* La2PdCu3Al4 (C222), Li substituting for Cu (4-fold site), 1 in 9: DFT-HSE06 (remark: doubtful: it includes the strain energy of another functional's geometry) substitution energy 0.37 eV
* SrS3 (#41), (100) face, 10.1 Å thick layer: MS-B86bl (remark: doubtful: this method may have relaxed the cell to another structure than the given one) electron affinity 3.19 eV
* Fe2Ge, (10-10) surface slab, roughly 11 Å in thickness, outermost Fe sites occupied by Ni: DFT-PBEsol mean distance to the nearest neighbour 2.389 Å, height between the outermost atoms 9.831 Å, distance from a replaced site to the nearest atom of the rest of the film 2.311 Å
* Ta2Pd (#129), (001) face, 9.3 Å thick layer: PBEsol+DMFT largest lasting moment of a d shell in the paramagnet 0.016 μB, largest instantaneous moment of a d shell 0.796 μB, mass enhancement of the quasiparticles 1.006
* YGaAl2N4 (Pm), Pb substituting for Ga, 1 in 4: DFT-r2SCAN lattice constant a 5.384 Å, lattice constant b 3.331 Å, lattice constant c 5.732 Å, mean distance from the doped site to its 4 nearest neighbours 2.256 Å, change in volume per atom 3.424 %
* SiC, 2D slab: DFT-r2SCAN electron affinity 2.31 eV
* Pd5In (#155): HISS density of states within about 0.4 eV of the Fermi level 0.448 states/eV per atom
* B5P2AsSb2 (#160): DFT-PBEsol (remark: without LO-TO splitting) top optical phonon 775 cm-1
* La3V2N6 (I4/mmm), (101) surface, 7.6 Å film: DFT-r2SCAN surface energy 1.30 J/m2
* In5Ge (Cmmm): BEEF-vdW density of states within about 0.2 eV of the Fermi level 0.448 states/eV per atom
* TiMoS3Te (P3m1), In substituting for Mo (next to 6 S), 1 in 6: DFT (LDA) (remark: doubtful: it includes the strain energy of another functional's geometry) substitution energy 3.96 eV
* RbNaCdO2, (001) film, about 7 Å thick (on the ordered crystal's own axes), with Cs for the outermost Rb: DFT-PBEsol ionization energy 3.49 eV
* BaZn2Al (R-3m), (11-20) surface, 6.6 Å film: GAM density of states within about 0.2 eV of the Fermi level 0.552 states/eV per atom
* InGaAl6P4As4 (Imm2): GFN1-xTB (tight binding) shear modulus (Hill average) 29.76 GPa, Young's modulus (Hill average) 77.37 GPa, highest zone-centre vibration of the computed cell 388.4 cm⁻¹, energy of mixing from InAl3P2As2 and GaAl3P2As2 in the Amm2 structure -10.55 meV/atom, Poisson's ratio (Hill average) 0.300, Vickers hardness (empirical estimate) 4.494 GPa
* Rb2RhCo2S4 (#69), Pd at the Co position, on 1 of 8 sublattice sites: r2SCAN+rVV10 net spin moment of the cell 11 μB, largest spin moment on one atom 1.222 μB
* InGe6Te8 (R-3): MACE-MPA-0 (machine-learned potential) (remark: doubtful: it includes the strain energy of another functional's geometry) energy of formation -0.07 eV/atom